formula; symmetry; case; functional; remark; result
CaNi2Ge2; I4/mmm; (102) surface, no spin; r²SCAN; -; WF 3.61 eV
CaIrO3; Pnma; (010) surface; r²SCAN; on the O side of (010), next to Ir and O; "dissociation barrier of adsorbed H2 (r2SCAN) 0.53 eV; r²SCAN co-adsorption energy of adjacent H2 fragments -1.79 eV; r²SCAN transition state energy for dissociative chemisorption of H2 -0.12 eV"
Rh3ZrB; Pm-3m; (310) surface plane; r2SCAN+rVV10; -; γ_surf 2.62 J/m^2
IrPb6O12; R-3; -; GGA-PBEsol; -; "weighted surface energy of the Wulff shape 0.452 J/m^2; Wulff area fraction of the main facet family 37 %; ECS flatness 1.06; Wulff shape elongation 1; degree of sphericity of the equilibrium crystal habit 0.93; E_f of a 5 nm nanoparticle -0.905 eV/atom"
Sr6CdZrB6O18; R-3; -; HSE; -; "theoretical smallest valence-to-conduction band separation at the same k-point 5.99 eV; theoretical band gap including spin-orbit coupling 5.92 eV"
Y3Ge4; Cmcm; (010) surface; r²SCAN; on (010), next to Ge and Y; "dissociation barrier of adsorbed H2 (r2SCAN) 0.54 eV; DFT-r2SCAN reaction barrier for H2 dissociation starting from the free molecule and clean surface 0.323 eV; r²SCAN co-adsorption energy of adjacent H2 fragments 0.28 eV; r²SCAN transition state energy for dissociative chemisorption of H2 0.32 eV"
pyrochlore Zr2Tb2O7; -; -; HSE; 4f levels left out; theoretical energy band gap 4.53 eV
Zn2HgSe3; Cc; substitutional Bi on the Se site; r2SCAN+rVV10, against HSE06's band edges; -; "donor ionization energy 0.92 eV; acceptor level above the VBM 0.85 eV; deepest defect level measured from the nearest band edge 0.59 eV"
TaZr8Si7O32; I-4; -; PBE0; -; "volumetric mass density 5.61 g/cc; energy above the convex hull of competing phases 104 meV atom⁻¹"
ErHgIn2; P4/mmm; -; r2SCAN+rVV10; -; ΔEf -0.50 eV/atom
cadmium indium selenide; I-42m; (114) surface plane; r2SCAN+rVV10; -; γ_surf 0.61 J/m^2
HgAg4Ge2S7; Cc; -; the study of doping limits (r2SCAN, against HSE06's band edges); -; "n-type doping limit (E_CBM − EF) 0.535 eV; p-type dopability limit above the valence band edge 0.48 eV"
Cu3AlS4; I-42m; -; r²SCAN; -; ΔEf -0.63 eV/atom
Zn4CdTe4Se; Imm2; substitutional Cu on the Zn site; r2SCAN+rVV10, against HSE06's band edges; -; "acceptor level above the VBM 0.48 eV; deepest defect level measured from the nearest band edge 0.48 eV"
Tb2Ir5P2; P4/mmm; -; r²SCAN; -; ΔEf -0.98 eV/atom
zinc aluminum telluride; I-4; (100) surface plane; r2SCAN+rVV10; -; valence band maximum below the vacuum level 5.53 eV